Computed values

orthorhombic Ca3SeSi (space group Imma), (001) biaxial strain, ε = -3% / r2SCAN / computed bandgap: 0.5 eV